Q: What does rev-vdW-DF2 give for a Sn-for-Sb substitution (site 1 of 2) in PtGeSb2Te5 (P3m1) (25% Sn)?
A: The length of lattice vector a is 4.178 angstrom, the c-axis length is 16.84 angstrom, the mean dopant-site bond length (CN = 6) is 3.133 angstrom and the ΔV_atom/V_atom is 0.532 %.

Task: estimate the DFT-PBE result for a Na-for-Hf substitution (site 2 of 2) in NbTiHf2N4 (Pmn2_1) (12.5% Na).
Answer: length of lattice vector a 3.066 angstrom, unit-cell parameter b 10.76 angstrom, c-axis length 5.311 angstrom, mean dopant-site bond length (CN = 6) 2.304 angstrom and ΔV_atom/V_atom -0.157 %

Task: estimate the PBE+D3(BJ) result for a sheet of beta-V2O5 (2 layers).
Answer: ionization energy 8.74 eV

Task: estimate the PET-OMAD-S+D3(BJ) (machine-learned potential) result for AlScB10N12 (Imm2).
Answer: average volume per atom 9.2 Å³/atom

Task: estimate the DFT-PBE result for the (100) surface of LaMnFeGe2 (I-4m2) (6.2 Å film).
Answer: avg. NN distance rNN 2.516 angstrom, distance between the top and bottom atomic planes of the slab 4.220 angstrom and minimum interatomic distance 2.314 angstrom

Task: estimate the PET-OMat-S (machine-learned potential) result for Pd3Zn2Ca (P6/mmm).
Answer: formation energy per atom -0.63 eV per atom

Q: What does AM05 give for PtSeTe (P3m1)?
A: The average DOS within approximately ±0.4 eV of the Fermi level is 0.337 states/eV per atom.

Task: estimate the DFT-PBEsol result for GaAgSeTe (P3m1).
Answer: formation energy per atom -0.16 eV per atom

Q: What does DFT-PBE give for a neutral Nb monovacancy in NbSi2 (P3_212) (27-atom cell, Nb-rich)?
A: The energy of formation is 3.91 eV.

Task: estimate the DFT-PBE result for Bi2Sb2Se3Te3 (Cm).
Answer: minimum interatomic distance 2.703 angstrom

Q: What does DFT-r2SCAN give for NbTiSi4 (F222)?
A: The formation energy per atom is -0.54 eV per atom.

Measurements on SrSnO3 (Pnma) find a band gap of 4.0 eV (approximate value).
Q: What does DFT-HSE06 give for cubic SrSnO3 (Pm-3m)?
A: The calculated E_gap is 3.02 eV.

Q: What does DFT-PBEsol give for Si2CGe (P3m1)?
A: The length of lattice vector a is 3.417 angstrom, the c-axis length is 5.926 angstrom, the theoretical density is 3.902 g/cm^3, the avg. NN distance rNN is 2.032 angstrom and the minimum interatomic distance is 1.908 angstrom.

Task: estimate the DFT-PBE result for the (11-20) facet of ZnHgS2 (R3m) (7.9 Å film).
Answer: E_vac − E_CBM 4.14 eV

Task: estimate the PBE+D3(BJ) result for a Zn-for-Al substitution in AlPS4 (P-42c) (1 in 4).
Answer: length of lattice vector a 5.696 angstrom, c-axis length 8.633 angstrom, mean dopant-site bond length (CN = 4) 2.349 angstrom and ΔV_atom/V_atom 0.133 %

Q: What does DFT-PBE give for Zn3CdO4 (Pm-3m)?
A: The elastic Debye temperature θD is 415.1 K.